Q: What does RPBE//r²SCAN+rVV10 give for the etch step F(g) → F (on its neighbour Ge), with none of the surface's bonds parted (the first reaction of F• near the Ge-Ge back bond of (*Ge)GeF3; once the site has reacted with 2 F2) on F-terminated Si0.5Ge0.5(100)-(2×1) surface with one F per dimer atom (1.22 nm² cell) (remark: r2SCAN+rVV10 missed its lab check on barriers; a barrierless path may exist; a lower path may exist; another bond may react more easily; its electronic state is in doubt; one random arrangement of the alloy; semilocal DFT tends to lower or remove radicals' barriers; the etchant has already bound at the start; the saddle may be that of another motion)?
A: The transition-state energy relative to the initial state of the path is 0.70 eV and the apparent activation barrier relative to the separated reactants is -2.73 eV.

Q: What does RPBE//r²SCAN+rVV10 give for the etch step (*Si)Si(OH)3 + HF(g) → *SiH + SiF(OH)3(g) (HF breaking the last Si-Si back bond; once the site has reacted with 2 H2O) on Si(111) with one H bonded to every outermost Si atom (1.15 nm² cell) (remark: r2SCAN+rVV10 missed its lab check on barriers)?
A: The activation energy from the adsorbed state is 1.77 eV, the apparent activation barrier relative to the separated reactants is 1.49 eV and the transition-state energy relative to the adsorbed products is 3.50 eV.

Task: estimate the HSE06-D3(BJ)//r²SCAN+rVV10 result for the etch step (*O)2SiF2 + FNO(g) → (*O)SiF3 + *ONO (FNO breaking the Si-O back bond; once the site has reacted with 1 HF) on α-cristobalite SiO2(101) slab terminated with F at an areal density of 4.9 nm⁻² (1.63 nm² cell) (remark: r2SCAN+rVV10 missed its lab check on barriers; a lower path may exist).
Answer: activation energy from the adsorbed state 0.69 eV, transition state energy ETS referenced to the free reactants 0.57 eV, Ea,rev 0.62 eV and overall activation energy (maximum energy increase from any state to any subsequent state) 0.69 eV

Task: estimate the r²SCAN+rVV10 result for the reaction H(g) + F* → HF(g) (abstraction by a radical) at a surface C atom on otherwise H-passivated 4H-SiC (000-1) surface (a neighbouring C bears H, 0.98 nm² cell) (remark: this method missed its lab check on barriers).
Answer: activation energy from the adsorbed state 0.45 eV, transition state energy ETS referenced to the non-interacting reactants 0.38 eV, reverse energy barrier from the product state before desorption 2.48 eV and overall energy barrier including desorption (largest rise from any state to a subsequent one) 0.46 eV

Task: estimate the ωB97M-V//r²SCAN+rVV10 result for the reaction SiMe3(NMe2) → SiMe3* + NMe2* (with further changes of bonds; SiMe3(NMe2) = (dimethylamino)trimethylsilane) on hydroxylated (-111) surface of monoclinic HfO2 with terminal and bridging OH coverages of 2.3 and 2.3 nm⁻², respectively (1.31 nm² cell) (remark: r2SCAN+rVV10 missed its lab check on barriers; a lower path may exist).
Answer: activation barrier from the adsorbed state 1.21 eV and ΔETS (vs. separated reactants) -0.12 eV

Task: estimate the ωB97M-V//r²SCAN+rVV10 result for the reaction N-H* + Ru(tmm)(CO)3 → N-Ru(CO)3(tmm·H)* (Ru(tmm)(CO)3 = tricarbonyl(trimethylenemethane)ruthenium) on amorphous Si3N4 surface with 4.3 NH2 nm⁻² and 4.3 NH nm⁻² (1.16 nm² cell) (remark: r2SCAN+rVV10 missed its lab check on barriers; its edge-sharing tetrahedra may be unusually reactive; one patch of a glass that a learned potential made; the adsorbed and transition states count from slightly different forms of the surface; the reference surface relaxed to a lower form; the saddle may be that of another motion; the slab has a lower form).
Answer: activation barrier from the adsorbed state 1.27 eV